{"compound": "(11-20)-oriented wurtzite cadmium monoxide surface", "system": "5.5 Å thick", "method": "DFT-PBEsol", "γ_surf [J/m^2]": 0.87, "experimental value": "CdO (Fm-3m): mean surface energy = 0.5 J/m² (rough surface enthalpy from heat of dissolution of powder, heat of solution calorimetry)"}